DFT results

Within PBEsol (partly with r2SCAN force constants) + T-matrix and Boltzmann transport, Be on the Al site in α-Al2O3 (charge +3, Be relaxed off the site, no free-carrier scattering, averaged over directions) (remark: the same calculation in r2SCAN missed its lab check on dopants that give free carriers; the defect's scattering is probably a little low) is found to have a lattice thermal conductivity at room temperature for a defect concentration of 1 × 10¹⁷ cm⁻³ of 36.4 W/m·K, a lattice thermal conductivity κL (300 K, 1e18 defects/cm³) of 36.3 W/m·K, a κ_lat(300 K) at a defect concentration of 1×10¹⁹ cm⁻³ of 34.9 W/m·K, a lattice thermal conductivity at room temperature for a defect concentration of 1 × 10²⁰ cm⁻³ of 26.8 W/m·K and a lattice part of the thermal conductivity at room temperature with 1 × 10²¹ defects per cm³ of 12.9 W/m·K.
Within HSE06 (partly with r2SCAN force constants) + T-matrix and Boltzmann transport, Co on Si's site in diamond cubic Si [Fd-3m] (charge +1, no free-carrier scattering) (remark: the same calculation in r2SCAN missed its lab check on dopants that give free carriers; from a small supercell, whose images affect the defect strongly) is found to have a lattice thermal conductivity at room temperature for a defect concentration of 1 × 10¹⁷ cm⁻³ of 173 W/m·K, a lattice thermal conductivity κL (300 K, 1e18 defects/cm³) of 170 W/m·K, a κ_lat(300 K) at a defect concentration of 1×10¹⁹ cm⁻³ of 150 W/m·K, a lattice thermal conductivity at room temperature for a defect concentration of 1 × 10²⁰ cm⁻³ of 94.7 W/m·K and a lattice part of the thermal conductivity at room temperature with 1 × 10²¹ defects per cm³ of 39.5 W/m·K.
Within HSE06 (partly with r2SCAN force constants) + T-matrix and Boltzmann transport, Na on the Sn site in tetragonal rutile SnO2 (charge -3, no free-carrier scattering, 1e20 defects/cm³, averaged over directions) (remark: the same calculation in r2SCAN missed its lab check on dopants that give free carriers; the defect's scattering is probably a little low; the change in the bonds probably reaches beyond the atoms calculated) is found to have a κph at room temperature for a 20 nm phonon-boundary scattering length of 9.62 W/m·K, a κph at room temperature for a 100 nm phonon-boundary scattering length of 16.7 W/m·K and a κph at room temperature for a 1000 nm phonon-boundary scattering length of 25.7 W/m·K.
Sc on the Zn site in ZnInGaO4 [R3m, #160] (ordered model, charge +1, no free-carrier scattering, 1e20 defects/cm³) was studied in r2SCAN + T-matrix and Boltzmann transport (remark: this method missed its lab check on dopants that give free carriers; the defect's scattering is probably a little low; the real, disordered material conducts heat much less well), where its lattice thermal conductivity perpendicular to the c axis at room temperature equals 25.9 W/m·K and its phonon thermal conductivity parallel to the c-axis at room temperature equals 19.2 W/m·K.
O on the C site in zincblende SiC (charge +1, 1 unpaired electron, no free-carrier scattering) was studied in r2SCAN + T-matrix and Boltzmann transport (remark: this method missed its lab check on dopants that give free carriers; the defect's scattering is probably a little low; leaves out scattering by the defect's spin or reorientation), where its lattice thermal conductivity at room temperature for a defect concentration of 1 × 10¹⁷ cm⁻³ equals 502 W/m·K, its lattice thermal conductivity κL (300 K, 1e18 defects/cm³) equals 485 W/m·K, its κ_lat(300 K) at a defect concentration of 1×10¹⁹ cm⁻³ equals 421 W/m·K, its lattice thermal conductivity at room temperature for a defect concentration of 1 × 10²⁰ cm⁻³ equals 270 W/m·K and its lattice part of the thermal conductivity at room temperature with 1 × 10²¹ defects per cm³ equals 109 W/m·K.
Ge on the As site in InAs (charge -1, no free-carrier scattering, 1e20 defects/cm³) was studied in PBEsol (partly with r2SCAN force constants) + T-matrix and Boltzmann transport (remark: the same calculation in r2SCAN missed its lab check on dopants that give free carriers; the defect's scattering is probably a little low; the change in the bonds probably reaches beyond the atoms calculated; the host's gap nearly or wholly closes in this functional), where its κL (300 K, defect IFC perturbation only) equals 18.3 W/m·K.
Within PBEsol (partly with r2SCAN force constants) + T-matrix and Boltzmann transport, Sb on Al's site in zinc-blende AlP [F-43m] (charge +2, no free-carrier scattering) (remark: the same calculation in r2SCAN missed its lab check on dopants that give free carriers; the defect's scattering is probably a little low) is found to have a lattice thermal conductivity at room temperature for a defect concentration of 1 × 10¹⁷ cm⁻³ of 82.3 W/m·K, a lattice thermal conductivity κL (300 K, 1e18 defects/cm³) of 79.2 W/m·K, a κ_lat(300 K) at a defect concentration of 1×10¹⁹ cm⁻³ of 64.5 W/m·K, a lattice thermal conductivity at room temperature for a defect concentration of 1 × 10²⁰ cm⁻³ of 36.2 W/m·K and a lattice part of the thermal conductivity at room temperature with 1 × 10²¹ defects per cm³ of 12.8 W/m·K.
Within r2SCAN + T-matrix and Boltzmann transport, interstitial H in monoclinic HfO2 [P21/c] (charge +1, no free-carrier scattering, 1e20 defects/cm³, averaged over directions) (remark: this method missed its lab check on dopants that give free carriers; the defect's scattering is probably a little low; the host's anharmonic force constants fit less well than usual) is found to have a lattice thermal conductivity κL at room temperature with the defect modeled as a massless force-constant perturbation of 12.5 W/m·K.